First-principles data

When defect chalcopyrite zinc indium telluride is calculated with r²SCAN+rVV10, the magnetic moment is 0.00 Bohr magnetons per atom. When Sr3GeN3 (space group R-3) is calculated with r2SCAN, the magnetic moment is 0.00 Bohr magnetons per atom. When Ba8HfTi7O24 (space group I4mm) is calculated with HSE06, the magnetic moment is 0.00 Bohr magnetons per atom. When Ta2CaN4 (space group Ama2) is calculated with r2SCAN, the magnetic moment is 0.00 Bohr magnetons per atom.